DFT results

Task: estimate the sX-LDA result for TlLiCl$_{2}$ (space group Cmcm) (ε$_{biax}$ = +3% in the (010) plane).
Answer: theoretical min. direct gap 4.280 eV

Q: What does r2SCAN meta-GGA give for full-Heusler AlCo$_{2}$Mn?
A: The unit-cell parameter a is 5.661 Å, the density is 7.313 g/cm³ and the mean nearest-neighbour (NN) spacing is 2.451 Å.
Measurements on AlCo2Mn (Fm-3m) find a = 5.756 Å (L2_1).

Task: estimate the vdW-DF2 result for ScInZn2Rh2O8 (space group C2/m).
Answer: atomic volume 12.7 Å^3/atom

Task: estimate the r²SCAN+D3(BJ) result for InAg$_{2}$NaCl$_{6}$ (space group R3).
Answer: atomic volume 23.7 Å^3/atom

Q: What does HSE06 hybrid DFT give for InCa$_{2}$KI$_{6}$ (space group R3)?
A: The theoretical bandgap is 3.95 eV.

Q: What does GGA-PBEsol give for NiCoBaP$_{2}$ (space group I$\bar{4}$m2)?
A: The formation energy per atom is -0.87 eV/atom.

Q: What does r²SCAN+rVV10 give for NiPSe$_{3}$ (space group C2/m) (ε$_{biax}$ = +1.2% in the (001) plane) (remark: not the ground state; without LO-TO splitting)?
A: The ω$_{max}$(Γ) is 506 cm^-1.

Task: estimate the HSE06 hybrid DFT result for GaAl5 (space group P-6m2).
Answer: theoretical bandgap 0.00 eV

Task: estimate the r2SCAN meta-GGA result for ZnGaAlO$_{4}$ (space group R3m).
Answer: softest optical mode frequency at q = 0 (negative if unstable) 107.2 cm^-1, direction-averaged optical dielectric constant 3.619, long-wavelength refractive index n$_{∞}$ averaged over polarisation directions 1.902 and linear birefringence (e-ray index minus o-ray index) 0.025

Q: What does r²SCAN+rVV10+SOC give for Sn2PtSSe5 (space group P3m1)?
A: The m$_{e}$* is 0.36 mₑ.

Task: estimate the WC result for SnHgCd$_{2}$S$_{4}$ (space group Pmm2).
Answer: atomic volume 27.2 Å^3/atom

Task: estimate the mBJ result for V$_{2}$InAlO$_{8}$ (space group C2/m).
Answer: theoretical bandgap 3.99 eV

Q: What does optPBE-vdW give for Pt3Sn (space group P63/mmc) (on the lattice of Ni3Sn) (remark: doubtful)?
A: The N(E) within ~0.2 eV of E$_{F}$ is 0.418 states/eV per atom.

Task: estimate the MACE-MPA-0 (machine-learned potential) result for Mn4Al3Si (space group P4/mmm) (+1.5% biaxial strain in the (001) plane).
Answer: softest optical mode frequency at q = 0 (negative if unstable) 100.2 cm^-1

Q: What does LAK give for InCuMg (space group F$\bar{4}$3m)?
A: The atomic volume is 21.1 Å^3/atom.

Task: estimate the HSE06 hybrid DFT result for ordered SnSe$_{0.2}$Te$_{0.8}$ (space group R$\bar{3}$m) (at the lattice parameters of Pb$_{5}$SeTe$_{4}$).
Answer: theoretical bandgap 0.36 eV

Q: What does r2SCAN meta-GGA give for Sc4Y3N7 (space group R3m) (remark: doubtful)?
A: The static k value is 64.4.

Task: estimate the HSE06 hybrid DFT result for SnCu$_{2}$BeSeS$_{3}$ (space group P1) (under 20 GPa pressure).
Answer: theoretical min. direct gap 2.126 eV

Q: What does HSE06 hybrid DFT give for MgHg2Zn3Te6 (space group P3m1) (-2.4% uniaxial strain along [0001])?
A: The softest optical mode frequency at q = 0 (negative if unstable) is 17.41 cm^-1.

Q: What does GGA-PBEsol give for AlNiZr (space group P6$_{3}$/mmc)?
A: The product of resistivity and electron mean free path in the ab plane is 16.35 10⁻¹⁶ Ω m², the (ρλ)_c is 9.216 10⁻¹⁶ Ω m² and the ν (Hill average) is 0.381.

Task: estimate the optPBE-vdW result for AuRb$_{5}$I$_{4}$ (space group I4/mmm) (ε$_{biax}$ = +1.5% in the (001) plane).
Answer: E$_{strain}$ 1.964 meV/atom and mean in-plane stress (negative in compression) 0.416 GPa

Q: What does PBE0@PBE give for rhombohedral perovskite NbKO$_{3}$?
A: The theoretical min. direct gap is 5.671 eV.

Task: estimate the r²SCAN+D3(BJ)-ATM result for Zn$_{2}$AgI$_{5}$ (space group P1).
Answer: atomic volume 36.5 Å^3/atom

Q: What does HSE06 hybrid DFT give for NbWC$_{2}$ (space group Amm2)?
A: The N(E) within ~0.2 eV of E$_{F}$ is 0.508 states/eV per atom.